{"compound": "MgCdTe2", "space_group": "R3m", "system": "under +0.75% of biaxial strain in the (0001) plane ({111} on the underlying cubic axes)", "method": "PBE", "computed largest energy gap near the Fermi level [eV]": 1.340, "computed gap between the highest occupied and lowest unoccupied levels [eV]": 1.340}
{"compound": "InN4ScY2", "space_group": "I-4m2", "method": "PBE0", "computed largest energy gap near the Fermi level [eV]": 2.532, "computed gap between the highest occupied and lowest unoccupied levels [eV]": 2.532}